Simulation summary

- FeCo3Ag (Cmcm): PET-OMat-S (machine-learned potential) VRH shear modulus G 59.55 GPa, Hill Young's modulus EH 160.2 GPa, isotropic Poisson ratio (VRH) 0.345, longitudinal wave velocity of the polycrystalline aggregate 5.262 km/s, S-wave velocity of the polycrystalline material 2.558 km/s, ΘD (elastic) 369.4 K
- TiNi4Ge5 (P4/mmm): PET-OMat-S (machine-learned potential) C11 153.4 GPa, C12 93.54 GPa, C13 111.0 GPa, C33 129.3 GPa, C44 -31.69 GPa